DFT results

HSE gives interstitial Ta in diamond cubic Si [Fd-3m] (charge +1, spin 1, about C3v symmetry, nucleus: Si with 4 Si at 2.33 to 2.44 Å and 1 Ta at 2.49 Å, 2.49 Å from the atom with the most spin, mean of 3 alike) (remark: the ground state is unsure; sensitive to the k-mesh) a local spin population from Voronoi analysis of 0.052 electrons, a s-orbital spin population in the atom's PAW sphere of -0.003 electrons, a net p-electron spin within the atom's projector augmented-wave sphere of -0.007 electrons and a d contribution to the site's PAW-sphere spin magnetisation of 0.015 electrons. PBEsol on HSE06 geometries gives a missing phosphorus atom in zincblende gallium phosphide [F-43m] (charge 0, spin 1/2, about Cs symmetry, nucleus: P with 4 Ga at 2.35 to 2.39 Å, 4.54 Å from the atom with the most spin, mean of 2 alike) (remark: this charge is never the stable one) a local spin population from Voronoi analysis of 0.025 electrons. PBEsol on HSE06 geometries gives F on C's site next to interstitial O in 4H-SiC [P63mc] (4H polytype, charge 0, spin 1/2, on the quasi-cubic site of C, about Cs symmetry, nucleus: F with 2 Si at 1.77 Å, part of the defect, 1.77 Å from the atom with the most spin) (remark: probably depends on the cell's size) a local spin population from Voronoi analysis of 0.019 electrons. DD-PBE0 on HSE06 geometries predicts that phosphorus on the oxygen site in baddeleyite-type hafnium oxide (charge +2, spin 1/2, on the O site with 3 Hf at a mean 2.08 Å, about C1 symmetry, nucleus: Hf with 6 O at 2.03 to 2.27 Å and 1 P at 2.82 Å, 2.82 Å from the atom with the most spin) (remark: this charge is never the stable one) has a local spin population from Voronoi analysis of 0.081 electrons. PBEsol on HSE06 geometries predicts that a pair made of a missing oxygen atom and a missing silicon atom in hafnon (hafnium silicate) (charge -3, spin 1/2, about Cs symmetry, nucleus: Si with 4 O at 1.62 Å, 3.64 Å from the atom with the most spin) has a local spin population from Voronoi analysis of 0.005 electrons. DD-PBE0 on HSE06 geometries predicts that niobium on the silicon site in α-quartz silica [P3221] (charge -1, spin 1, about C2 symmetry, nucleus: Si with 4 O at 1.58 to 1.63 Å, 3.2 Å from the atom with the most spin, mean of 2 alike) has a local spin population from Voronoi analysis of 0.006 electrons. HSE predicts that a pair made of a missing arsenic atom and hydrogen at an interstitial site in zincblende gallium arsenide (charge +1, spin 1/2, about Cs symmetry, nucleus: Ga with 3 As at 2.46 to 2.48 Å and 1 H at 2.79 Å, with the most spin) (remark: this charge is never the stable one) has a local spin population from Voronoi analysis of 0.365 electrons, a s-orbital spin population in the atom's PAW sphere of 0.104 electrons and a net p-electron spin within the atom's projector augmented-wave sphere of 0.176 electrons. DD-PBE0 on HSE06 geometries predicts that Fe on Si's site in β-Si3N4 [P63/m] (charge -2, spin 2, about Cs symmetry, nucleus: Si with 4 N at 1.65 to 1.75 Å, 3.08 Å from the atom with the most spin) has a local spin population from Voronoi analysis of 0.011 electrons. r2SCAN on HSE06 geometries predicts that a missing indium atom in IGZO (InGaZnO4) [P2/m] (Ga and Zn ordered in rows, charge -2, spin 1/2, on the In site with 6 O at a mean 2.19 Å, about Cs symmetry, nucleus: In with 6 O at 2.13 to 2.23 Å, 5.07 Å from the atom with the most spin, mean of 2 alike) has a local spin population from Voronoi analysis of 0.000 electrons. HSE predicts that a germanium interstitial in zincblende SiGe [F-43m] (an ordered alloy, charge +1, spin 1/2, about Cs symmetry, nucleus: Ge with 4 Si at 2.40 to 2.43 Å, 3.18 Å from the atom with the most spin, mean of 2 alike) (remark: this charge is never the stable one) has a local spin population from Voronoi analysis of 0.017 electrons, a s-orbital spin population in the atom's PAW sphere of 0.004 electrons, a net p-electron spin within the atom's projector augmented-wave sphere of 0.003 electrons and a d contribution to the site's PAW-sphere spin magnetisation of 0.002 electrons. DD-PBE0 on HSE06 geometries predicts that a vacancy of O next to a vacancy of O in Si2N2O [Cmc21] (charge -1, spin 1/2, about Cs symmetry, nucleus: Si with 1 O at 1.64 Å and 3 N at 1.72 to 1.73 Å, 3.07 Å from the atom with the most spin, mean of 2 alike) has a local spin population from Voronoi analysis of 0.012 electrons. DD-PBE0 on HSE06 geometries predicts that Mg on Sn's site in rutile SnO2 [P42/mnm] (charge +1, spin 3/2, about Cs symmetry, nucleus: Sn with 6 O at 2.02 to 2.08 Å, 4.26 Å from the atom with the most spin, mean of 2 alike) (remark: a lower, rearranged state exists; the ground state is unsure) has a local spin population from Voronoi analysis of -0.001 electrons. PBEsol on HSE06 geometries gives F on O's site next to a vacancy of In in bixbyite In2O3 [Ia-3] (charge -1, spin 1/2, on the In site with 6 O at a mean 2.19 Å, about C1 symmetry, nucleus: F with 3 In at 2.21 to 2.31 Å, part of the defect, 4.61 Å from the atom with the most spin) (remark: this charge is never the stable one) a local spin population from Voronoi analysis of 0.000 electrons. r2SCAN on HSE06 geometries gives a missing oxygen atom in baddeleyite (zirconia) (charge -1, spin 1/2, on the O site with 4 Zr at a mean 2.21 Å, about C1 symmetry, nucleus: Zr with 6 O at 2.03 to 2.32 Å, 3.31 Å from the atom with the most spin) a local spin population from Voronoi analysis of 0.082 electrons.